| formula | symmetry | case | theory | remark | electron affinity (EA) [eV] | experimental value |
|---|---|---|---|---|---|---|
| cesium gold fluoride (CsAuF$_6$) | R-3m | (11-20) surface plane, 12.1 Å thick film | HSE12 | - | 5.8 | - |
| magnesium thallium chloride (MgTl$_2$Cl$_4$) | C2/m | (100) surface plane, 11.6 Å thick film | HSE | - | 2.7 | - |
| SnI2O6F2 | P21 | sheet, 1 layer | TM | - | 3.5 | - |
| strontium bismuth oxide (SrBiO$_3$) | R-3 | (11-20) surface plane, 6.1 Å thick film | HSE | - | 3.8 | - |
| BaCo2F6 | P-31m | (11-20) surface, 8.0 Å film | r²SCAN | - | 3.5 | - |
| hexagonal La2O3 | P-3m1 | (10-11) surface, 8.9 Å film | r2SCAN+D3(BJ)-ATM+SOC | - | 0.7 | La2O3 (P-3m1): electron affinity = 1.9 eV |
| WMo3Se4Te4 | - | sheet | r2SCAN+D3(BJ)-ATM | doubtful | 4.3 | - |
| silver gallium sulfide (AgGaS$_2$) | Pna2$_1$ | (010) surface plane, 4.0 Å thick film | LDA | - | 4.0 | - |